First-principles data

According to PET-OMat-S (machine-learned potential), Ag5 Pt2 [C2/m, monoclinic] (remark: without LO-TO splitting) has a highest Γ-point phonon frequency of 162 cm^-1.
At the MACE-MPA-0 (machine-learned potential) level, Ag1 Al8 Cu1 W2 [P312, trigonal] (remark: without LO-TO splitting) shows a highest Γ-point phonon frequency of 317 cm^-1.
At the DFT-PBEsol level, Ca2 Cd1 S1 Te2 [Immm, orthorhombic] (remark: without LO-TO splitting) shows a highest Γ-point phonon frequency of 237 cm^-1.
According to PET-OMat-S+D3(BJ) (machine-learned potential), Ba2 Mg1 O8 V2 [R-3m, rhombohedral] (remark: without LO-TO splitting) has a highest Γ-point phonon frequency of 986 cm^-1.
At the DFT-HSE06 level, RuPt3 [Cmmm] (remark: without LO-TO splitting) shows a highest Γ-point phonon frequency of 210 cm^-1.
According to DFT-r2SCAN, Cu2 Pt3 [R-3m, rhombohedral] (remark: without LO-TO splitting) has a highest Γ-point phonon frequency of 240 cm^-1.
At the DFT-r2SCAN level, Cu2 Ni1 Pt1 [Pmmm, orthorhombic] (remark: without LO-TO splitting) shows a highest Γ-point phonon frequency of 254 cm^-1.
At the r2SCAN+D3(BJ)-ATM level, Al1 As1 O6 Sr2 [Fm-3m, cubic] (-1% uniaxial strain along [111]) (remark: without LO-TO splitting) shows a highest Γ-point phonon frequency of 815 cm^-1.
According to DFT-PBEsol, Al4 In2 P3 Sb3 [P3m1, trigonal] (-3% biaxial strain in the (11-20) plane) (remark: without LO-TO splitting) has a highest Γ-point phonon frequency of 447 cm^-1.
At the DFT-PBEsol level, Be1 Cd2 Te5 Zn2 [R3m, rhombohedral] (remark: without LO-TO splitting) shows a highest Γ-point phonon frequency of 468 cm^-1.
According to DFT-PBEsol, Ag1 La3 N3 [P4/mmm, tetragonal] (remark: without LO-TO splitting) has a highest Γ-point phonon frequency of 546 cm^-1.
According to DFT-r2SCAN, Ni1 O1 Zr3 [Cmcm, orthorhombic] (+2% biaxial strain in the (001) plane, other dimensions held) (remark: without LO-TO splitting) has a highest Γ-point phonon frequency of 383 cm^-1.
According to DFT-r2SCAN, Ir5 Ta1 [Cmmm, orthorhombic] (-0.75% biaxial strain in the (001) plane) (remark: without LO-TO splitting) has a highest Γ-point phonon frequency of 214 cm^-1.
According to r2SCAN+D3(BJ), Au1 Ba2 O6 Sc1 [Fm-3m, cubic] (remark: without LO-TO splitting) has a highest Γ-point phonon frequency of 727 cm^-1.
At the PET-OMat-S (machine-learned potential) level, Mn2NiPt9 [P-3m1] (+2.4% biaxial strain in the (0001) plane, other dimensions held) (remark: without LO-TO splitting) shows a highest Γ-point phonon frequency of 188 cm^-1.
According to r2SCAN+D3(BJ)-ATM, FrRb2TaO4 [I-42m] (+2% biaxial strain in the (001) plane) (remark: without LO-TO splitting) has a highest Γ-point phonon frequency of 829 cm^-1.
According to DFT-PBEsol, Cu2In [Cmcm] (at 2 GPa) (remark: without LO-TO splitting) has a highest Γ-point phonon frequency of 225 cm^-1.
At the PET-MAD-S 1.6 (machine-learned potential) level, Au1 Mo1 V2 [P4/mmm, tetragonal] (remark: without LO-TO splitting) shows a highest Γ-point phonon frequency of 262 cm^-1.
According to DFT-r2SCAN, AgNi2Ga [P4/mmm] (on the lattice of PdNi2Ga) (remark: without LO-TO splitting) has a highest Γ-point phonon frequency of 266 cm^-1.
According to DFT-r2SCAN, Ba2 Cu1 Ir1 [R3m, rhombohedral] (remark: without LO-TO splitting) has a highest Γ-point phonon frequency of 184 cm^-1.
According to PET-OMat-S (machine-learned potential), BaCuAs [P-6m2] (on the lattice of BaPdAs) (remark: without LO-TO splitting) has a highest Γ-point phonon frequency of 152 cm^-1.
At the DFT-PBEsol level, Ir1 La1 Zn1 [P-6m2, hexagonal] (+2.4% uniaxial strain along [1-100]) (remark: without LO-TO splitting) shows a highest Γ-point phonon frequency of 229 cm^-1.
At the DFT-PBEsol level, Al5 Ru3 [Amm2, orthorhombic] (remark: without LO-TO splitting) shows a highest Γ-point phonon frequency of 417 cm^-1.
According to DFT-HSE06, chalcopyrite AgInS2 [I-42d] (remark: without LO-TO splitting) has a highest Γ-point phonon frequency of 331 cm^-1.